Calculated properties

Calculations on AlHF2 adsorbed on the (100) facet of NiAl with Al as the terminating layer with detailed balance with unit sticking on rev-vdW-DF2 (remark: this method missed its lab check on binding energies) yield a log10 of the thermal desorption rate constant k_des in s⁻¹ at 200 °C of -8.8, a log10 of the thermal desorption rate constant k_des in s⁻¹ at 300 °C of -4.3 and a log10 of the thermal desorption rate constant k_des in s⁻¹ at 400 °C of -1.1.
With detailed balance with unit sticking on r2SCAN+rVV10//rev-vdW-DF2, we obtain for AlHCl2 adsorbed on Al-terminated D023-ZrAl3(110) (remark: the same calculation in rev-vdW-DF2 missed its lab check on binding energies) a log10 of the thermal desorption rate constant k_des in s⁻¹ at 200 °C of -7.2, a log10 of the thermal desorption rate constant k_des in s⁻¹ at 300 °C of -3.1 and a log10 of the thermal desorption rate constant k_des in s⁻¹ at 400 °C of -0.1.
Calculations on Al(N(CH3)2)2(Me-amd) adsorbed on Al/Sc-terminated Al3Sc(111) (Me-amd: N,N'-dimethylacetamidinate) with detailed balance with unit sticking on optB88-vdW//rev-vdW-DF2 (remark: the same calculation in rev-vdW-DF2 missed its lab check on binding energies) yield a log10 of the thermal desorption rate constant k_des in s⁻¹ at 200 °C of 1.1.
Calculations on Ti(CH3)Cl3 adsorbed on the (110) facet of Al3Ti with Al as the terminating layer with detailed balance with unit sticking on rev-vdW-DF2 (remark: this method missed its lab check on binding energies) yield a log10 of the thermal desorption rate constant k_des in s⁻¹ at 200 °C of -4.4, a log10 of the thermal desorption rate constant k_des in s⁻¹ at 300 °C of -0.4 and a log10 of the thermal desorption rate constant k_des in s⁻¹ at 400 °C of 2.3.